iridium aluminum germanide (Ir5Al4Ge) (space group P4/mmm), +2% [110] uniaxial strain, lateral dimensions fixed; DFT-PBEsol (remark: doubtful); DOS near EF (about ±0.2 eV): 0.351 states/eV per atom
Ga2AlAsBi2 (space group P3m1), on the lattice of Ga2AlAsSb2; AM05; DOS near EF (about ±0.2 eV): 0.079 states/eV per atom